{"formula": "dissociation step *CHCHCCHCHCHCC → *CHCCHCHCHCC + *CH on the (100) facet of Rh", "xc": "rev-vdW-DF2", "remark": "this method missed its lab check", "ETS − EIS, with the adsorbed reactant as initial state [eV]": 1.17}
{"formula": "loss of one H atom from adsorbed (CH3)3CNH2 to the Mo(110) surface, leaving CH3C(CH2)(CH3)NH2* and H*, at an oxygen precoverage of 10.7 atoms per nm²", "case": "1.12 nm² surface supercell", "xc": "rev-vdW-DF2", "remark": "this method missed its lab check on clean surfaces' barriers; the layer has a lower arrangement that the search missed; the layer rearranges into a higher form than its reference, and a lower one may exist", "ETS − EIS, with the adsorbed reactant as initial state [eV]": 1.03, "transition-state destabilization relative to the clean surface, both energies referenced to the gas (positive = less stable) [eV]": 0.29}
{"formula": "reaction Ni(tmeda)Cl2* → Ni(CH3N(CH2)CH2CH2N(CH3)CH3)Cl2* + H* on Al/Ni-terminated NiAl(110) precovered with 3.0 CH3CH(CH2)CH3 per nm²", "case": "1.64 nm² cell, tmeda: tetramethylethylenediamine", "xc": "optB88-vdW//rev-vdW-DF2", "remark": "the same calculation in rev-vdW-DF2 missed its lab check on clean surfaces' barriers; the barrier may be far too high, as the path may not begin at the reactant's lowest pose; the barrier may be too low, as DFT didn't follow the whole path", "ETS − EIS, with the adsorbed reactant as initial state [eV]": 1.96, "ETS − E(gas-phase reactant) [eV]": 0.36, "transition-state destabilization relative to the clean surface, both energies referenced to the gas (positive = less stable) [eV]": 0.69}
{"formula": "reaction Ni(dmap)2* → Ni(dmap)* + dmap* on Ni/Si-terminated NiSi(111) precovered with 2.6 N(CH3)2 per nm²", "case": "1.54 nm² cell, dmap: 1-dimethylamino-2-propoxide", "xc": "r2SCAN+rVV10//rev-vdW-DF2", "remark": "the same calculation in rev-vdW-DF2 missed its lab check on clean surfaces' barriers; the layer rearranges into a higher form than its reference, and a lower one may exist", "ETS − EIS, with the adsorbed reactant as initial state [eV]": 0.30}